Calculations on the etch step (*O)2Si(CH3)2 + HCl(g) → (*O)2SiCl(CH3) + CH4(g) (HCl replacing CH3) on amorphous SiO2 with 4.1 Si-CH3 per nm² (at the Si that starts bonded to O at 1.64, O at 1.65, C at 1.84 and C at 1.85 Å, whose 1.84 Å bond breaks, 1.45 nm² cell) with HSE06-D3(BJ)//r2SCAN+rVV10 (remark: r2SCAN+rVV10 missed its lab check on barriers; may include the release of crowding strain; one patch of a glass that a learned potential made; one site of one small amorphous model) yield an activation energy from the adsorbed state of 1.88 eV, an E_TS (relative to separated reactants) of 1.55 eV and a transition-state energy relative to the adsorbed products of 3.07 eV.
Calculations on the reaction PH3(g) → PH2* + H* (dissociative adsorption) at neighbouring atoms of two dimers in one row (bare Si and bare Si) on bare silicon (001) wafer surface, 2×1 reconstructed (2.36 nm² surface cell) with RPBE//r2SCAN+rVV10 (remark: r2SCAN+rVV10 missed its lab check on barriers; the path was followed in a higher electronic state) yield an activation energy from the adsorbed state of 0.41 eV, a TS energy vs. separated reactants of -0.30 eV and a reverse activation barrier E_a(rev) of 1.16 eV.
Calculations on the reaction O-H* + Ru(EtCp)(dmpd) → O-Ru(EtCp)* + Hdmpd (Ru(EtCp)(dmpd) = (2,4-dimethylpentadienyl)(ethylcyclopentadienyl)ruthenium) on β-Si3N4(0001) surface terminated with 6.0 OH nm⁻² and 6.0 NH nm⁻² (1.50 nm² supercell) with HSE06-D3(BJ)//r2SCAN+rVV10 (remark: r2SCAN+rVV10 missed its lab check on barriers; the slab has a lower form) yield an activation barrier from the adsorbed state of 1.19 eV and an apparent activation energy relative to the separated reactants of 0.13 eV.
With r2SCAN+rVV10, we obtain for the etch step (*Si)2(*SiH)GeF + HF(g) + H2O(g) → (*Si)2GeF2 + *SiH2 + H2O(g) (HF breaking the Ge-Si dimer bond, with H2O as the proton's relay) on Si0.5Ge0.5(100)-(2×1) with one H per dimer atom (reactant-state bonds at one Ge centre: r(Ge–F) = 1.76 Å, r(Ge–Si) = 2.40/2.41/2.45 Å, cell area = 1.22 nm²) (remark: this method missed its lab check on barriers; one random arrangement of the alloy) an activation energy from the adsorbed state of 1.51 eV, an E_TS relative to the separated reactants of 0.52 eV and an E_TS − E_products(ads) of 1.61 eV.